First-principles data

1. Ir$_{2}$Ni$_{3}$Cu$_{3}$Al$_{8}$ (#99), substitutional zinc on the copper site (next to 8 Al, 1 Cu and 5 Ir), site fraction 1/6: optPBE-vdW density of states N(E) averaged over approximately E$_{F}$ ± 0.4 eV 0.334 states/eV per atom
2. TiW$_{2}$NbSe$_{8}$ (#187), substitutional indium on the tungsten site, dopant: In, 12.5%: r²SCAN+rVV10 a 3.423 Å, c-axis lattice parameter 25.86 Å, mean dopant–neighbour distance over the 6 closest atoms 2.681 Å, atomic volume change ΔΩ/Ω$_{0}$ 2.039 %
3. Mg3La4Zn (P4/mmm), neutral La vacancy (14-fold site), 32-atom cell: SG4 density of states N(E) averaged over approximately E$_{F}$ ± 0.4 eV 1.091 states/eV per atom
4. Ga$_{4}$NPAs$_{2}$ (#25), substitutional carbon on the nitrogen site, site fraction 1/4: HSE06 substitutional energy 1.91 eV
5. KNbO3 (P4mm), Ru substituting for Nb, 1 in 8: WC (remark: doubtful) calculated largest energy gap near the Fermi level 0.708 eV
6. Pt$_{2}$SSe$_{3}$, substitutional aluminum on the platinum site (next to 6 Se) in a sheet, site fraction 1/12: EV93 (remark: doubtful) workfunction 5.63 eV
7. Sn3Si11C2 (P3m1), P substituting for Si (site 10 of 11), 9.09% P: r²SCAN density of states N(E) averaged over approximately E$_{F}$ ± 0.4 eV 0.188 states/eV per atom
8. Ni5Cu2 (C2/m): EAM (force field) incompressibility 165 GPa
9. cubic BaFeO3 (Pm-3m), Zr substituting for Ba, 1 in 8: PBEsol a 3.873 Å, mean dopant–neighbour distance over the 12 closest atoms 2.573 Å, atomic volume change ΔΩ/Ω$_{0}$ -1.360 %
10. PtAgCu$_{3}$ (#107), neutral platinum vacancy, pure-element reservoirs, 45-atom supercell: HSE06 (remark: doubtful: it includes the strain energy of another functional's geometry) formation energy E$_{f}$ 1.49 eV
11. Al8N2P4SbAs (Fmm2): r²SCAN mass density 3.174 g/cm^3, average nearest-neighbor distance 2.248 Å, a 7.528 Å, b 7.558 Å, c-axis lattice parameter 20.76 Å, mean separation ⟨d⟩ between antimony and its 4 closest neighbors 2.544 Å
12. CoPdAu2Sn4 (C2/m): PBEsol atomic volume 19.9 Å³/atom
13. NiSnBi, (11$\bar{2}$0) slab, ≈8-Å-thick layer with the outermost Sn substituted by Sb, indices in the ordered crystal's lattice basis: vdW-DF-cx calculated band gap 0.00 eV
14. PbSn3Te2Se2 (Cmmm): SG4 (remark: doubtful: the cell and its end members may not have kept one structure) enthalpy of mixing ΔH$_{mix}$ from the Cmmm end members PbSn$_{3}$Te$_{4}$ and PbSn$_{3}$Se$_{4}$ 41.53 meV/atom
15. stannite CZGS (#121), substitutional cadmium on the germanium site, site fraction 1/4: DD-RSH-CAM (remark: doubtful) total spin moment per cell 0.250 Bohr magnetons, maximum local spin moment 0.022 Bohr magnetons
16. TiFe$_{2}$Al (#123), neutral titanium vacancy, 32-atom simulation cell: PBEsol+DMFT largest long-lived d-shell local moment in the paramagnetic state 1.085 Bohr magnetons, maximum short-time (τ = 0) d-shell moment 2.005 Bohr magnetons